Simulation summary

Within r²SCAN, glide by [0001] on the (01-10) slip plane of CoSn (space group P6/mmm) (d = 1.51 Å between the atomic planes on either side of the cut) (remark: not checked against measurements; an electronic state is unsure) is found to have a greatest restoring stress (relaxed only along the normal) of 15.71 GPa.
Within r2SCAN with a full core hole, an O atom (neighbours In at 2.06 Å (which has 6 O), In at 2.07 Å (6 O), In at 2.10 Å (5 O)) in amorphous multicomponent oxide with In, Ga and Zn cations in a mole ratio of 5:1:3 (defect-free quenched configuration #4, spectral broadening 1 eV, measured ZnO peak used as the energy calibration standard) (remark: not checked against measurements; a learned potential made the glass) is found to have a peak cross-section of the O K-edge absorption (1st of 3 peaks) of 0.96 Mb, a peak cross-section of the O K-edge absorption (2nd of 3 peaks) of 0.84 Mb and a peak cross-section of the O K-edge absorption (3rd of 3 peaks) of 0.34 Mb.